Computed values

Formula & System & Functional & Largest displacement in the slab (as the MoF comes clear) [Å] \\
\hline
MoS2 monolayer with S partially exchanged for F (1.4 × 10¹⁴ cm⁻²) & recoil ejection of MoF from the surface, E_kick = 15.72 eV away from the surface along its normal, on MoF as a whole incl. bridging ligands, single run, 5 Mo-S and 2 F-Mo anchoring bonds, Mo 1.58 Å below the topmost atom, 1.40 nm² cell, 0 K & r2SCAN molecular dynamics & 2.16 \\